Crystal; Space group; Theory; Result
Ra2CoF6; I4/mmm; r²SCAN+U; "mean net atomic charge of Ra from Bader analysis 1.76 e; mean net atomic charge of Co from Bader analysis 1.52 e; mean net atomic charge of F from Bader analysis -0.84 e"
BiTiRuO6; P312; DFT (r2SCAN); "Pugh ratio (K/G) 2.22; longitudinal sound velocity 5.99 km s⁻¹; sound velocity vT (shear mode) 3.18 km s⁻¹; average sound velocity 3.55 km s⁻¹; Debye temperature TD 454 K; minimum lattice thermal conductivity 1.3 W/m-K"
La2Ag2As3; C2/m; DFT (r2SCAN); "density of states effective mass for electrons 0.42 m_0; electron effective density of states (Nc) at 300 K 6.9e+18 per cm³; CB1–CB2 separation 0.22 eV; effective mass of holes 0.34 m_0; hole density-of-states effective mass 0.71 m_0; valence band effective density of states Nv at 300 K 1.5e+19 per cm³"
La2Cu2Al3; C2/m; DFT (r2SCAN); "width of the hyperbolic region 0.00 eV; average imaginary part of the interband relative permittivity (800–2500 nm) 39"